Simulation summary

SevenNet-l3i5 (machine-learned potential) run on Mn5CaS6 (#12), (100) surface plane, 16.6 Å thick film (remark: not the ground state) finished: specific surface energy = 0.47 J m⁻²
optB86b-vdW run on GaInNAs (#156), (11-20) surface plane, 7.5 Å thick film (remark: doubtful: it includes the strain energy of another functional's geometry) finished: specific surface energy = 0.64 J m⁻²